isolated slab with 4 metal-atom layers built from bulk ferroelectric Pca21 HfO<sub>2</sub> in the (010) orientation, polar axis c, bare by one-shot HSE06 on r2SCAN+rVV10 orbitals and geometries (remark: this method missed its lab check; it may have no barrier to the lower form; only metastable; the k-mesh can miss a band edge) => ionisation energy (from the bulk band edge, mean of both faces) 8.61 eV
a free-standing (111) film of 5 cation layers cut from polar orthorhombic (Pca21) ZrO2, polar axis c, at -1.5% biaxial strain, bare by one-shot HSE06 on r2SCAN+rVV10 orbitals and geometries (remark: not checked against measurements; the k-mesh can miss a band edge) => ionisation energy (polarization's positive face) 6.11 eV, ionisation energy (polarization's negative face) 8.07 eV, electron affinity (polarization's positive face) 2.11 eV, electron affinity (polarization's negative face) 4.07 eV, calculated band gap (counting any surface states) 4.00 eV
isolated slab with 6 metal-atom layers built from bulk ferroelectric Pca21 Hf<sub>0.5</sub>Zr<sub>0.5</sub>O<sub>2</sub> in the (001) orientation, polar axis c, Hf and Zr in alternate planes, 1×2 cell, with 2 × (OH⁻ added on the positive face and H⁺ added on the negative face), doped with 2 N for O and 1 O vacancy per 53 Å² cell, dopants in the outermost cation layer at the polarization's negative face by r2SCAN+rVV10 (remark: not checked against measurements; includes a lasting rearrangement of the host; sensitive to the arrangement of H; the k-mesh can miss a band edge) => ionisation energy (polarization's positive face) 6.46 eV, ionisation energy (polarization's negative face) 6.55 eV, electron affinity (polarization's positive face) 2.65 eV, electron affinity (polarization's negative face) 2.74 eV, calculated band gap (counting any surface states) 3.81 eV
a free-standing (210) film of 16 cation layers cut from rock salt (Fm-3m) MgO, 2×1 cell, with 2 H2O taken up on each face per 39 Å² cell by r2SCAN+rVV10 (remark: the same calculation in HSE06 missed its lab check; sensitive to the arrangement of H; the k-mesh can miss a band edge) => ionisation energy (from the bulk band edge, mean of both faces) 5.08 eV
free-standing TiO<sub>2</sub> in the rutile structure (P42/mnm, (110) slab, thickness = 4 cation layers), 2×1 cell, with 2 × (O added as a peroxide) on each face per 38 Å² cell by HSE06 on r2SCAN+rVV10 geometries (remark: this method missed its lab check; the k-mesh can miss a band edge) => ionisation energy (from the bulk band edge, mean of both faces) 8.52 eV
unsupported AlN(100) film (NaCl structure, Fm-3m, 6 cation layers), bare by one-shot HSE06 on r2SCAN+rVV10 orbitals and geometries (remark: not checked against measurements; the k-mesh can miss a band edge) => ionisation energy (mean of both faces) 5.50 eV, electron affinity (mean of both faces) 1.06 eV, calculated band gap (counting any surface states) 4.43 eV
a free-standing (0001) film of 2 cation layers cut from wurtzite (P63mc) ZnO, 2×2 cell, with 2 × (F⁻ added on the positive face and H⁺ added on the negative face) per 36 Å² cell by HSE06 on r2SCAN+rVV10 geometries (remark: this method missed its lab check; sensitive to the arrangement of H; the k-mesh can miss a band edge) => ionisation energy (from the bulk band edge, polarization's positive face) 7.66 eV, ionisation energy (from the bulk band edge, polarization's negative face) 6.06 eV
a free-standing (110) film of 8 cation layers cut from cubic (fluorite, Fm-3m) CeO2, with 2 H2O taken up on each face per 42 Å² cell by r2SCAN+rVV10 (remark: not checked against measurements; sensitive to the arrangement of H; the k-mesh can miss a band edge) => ionisation energy (mean of both faces) 5.64 eV, electron affinity (mean of both faces) 3.56 eV, calculated band gap (counting any surface states) 2.07 eV
a free-standing (110) film of 4 cation layers cut from rutile (P42/mnm) GeO2, bare by one-shot HSE06 on r2SCAN+rVV10 orbitals and geometries (remark: this method missed its lab check; the k-mesh can miss a band edge) => ionisation energy (from the bulk band edge, mean of both faces) 9.43 eV